- Fe2SnI8 in C2/m: r2SCAN+rVV10 magnetic moment 0.00 μB per atom
- MnNiBeGa in F-43m: r2SCAN magnetic moment 1.01 μB per atom
- Sr2CoO4 in Ama2: r2SCAN magnetic moment 0.00 μB per atom
- ordered Y2Te1.5Se1.5 in R3m: r2SCAN+D4 magnetic moment 0.00 μB per atom
- layered perovskite K2NiF4: HSE06 magnetic moment 0.00 μB per atom
- KCuFeS2 in Cm: r2SCAN magnetic moment 0.00 μB per atom
- NiIrZnGa in R3m: r2SCAN magnetic moment 0.00 μB per atom
- Ti3Re3BeSi2 in P-62m: PBE magnetic moment 0.00 μB per atom
- Ta3Ni2Si in Fd-3m: r2SCAN+rVV10 magnetic moment 0.00 μB per atom
- hexagonal Rb2GeF6 in P63mc: r2SCAN magnetic moment 0.00 μB per atom
- MgTi2O4 in I41/a: r2SCAN+U magnetic moment 0.00 μB per atom
- Pt8Si3 in Cmmm: r2SCAN magnetic moment 0.00 μB per atom
- KLi2MnF6 in P2/m: r2SCAN+U (remark: the magnetic order is undecided) magnetic moment 0.40 μB per atom
- Mg5CdS6 in P-3m1: r2SCANh magnetic moment 0.00 μB per atom
- FeCoIr2 in Pmm2: r2SCAN magnetic moment 0.00 μB per atom
- Li5ZrN3 in R3m: r2SCAN magnetic moment 0.00 μB per atom
- Ba2LaF7 in P63/mmc: r2SCAN magnetic moment 0.00 μB per atom
- CaZr(BO3)2 in R-3: r2SCAN magnetic moment 0.00 μB per atom
- Ti4MoAl3 in Im-3m: PBE magnetic moment 0.00 μB per atom
- La2YbSb4 in P-4m2: r2SCAN (remark: the magnetic order is undecided) magnetic moment 0.04 μB per atom
- SrThN2 in R-3m: r2SCAN+rVV10 magnetic moment 0.00 μB per atom
- ZnMn3Se4 in Pmn21: r2SCAN magnetic moment 0.00 μB per atom
- BaGa2Ge2 in I4/mmm: r2SCAN magnetic moment 0.00 μB per atom
- SrYFe2O5 in P4/mmm: r2SCAN magnetic moment 0.00 μB per atom
- TaRhSn in P63/mmc: r2SCAN magnetic moment 0.00 μB per atom
- wurtz-kesterite Li2ZnGeSe4: r2SCAN magnetic moment 0.00 μB per atom
- YFe4Pt2 in P42/mnm: r2SCAN magnetic moment 1.74 μB per atom
- PdAl2S4 in P42/mcm: r2SCAN+rVV10 magnetic moment 0.00 μB per atom
- LiLaAu2O5 in P1: r2SCAN magnetic moment 0.00 μB per atom
- Li15Sb2As3 in Cmcm: r2SCANh magnetic moment 0.00 μB per atom
- CeFe4Sb12 in Im-3: r2SCAN magnetic moment 0.00 μB per atom
- ilmenite-type ZnTiO3 in R-3: r2SCAN+U magnetic moment 0.00 μB per atom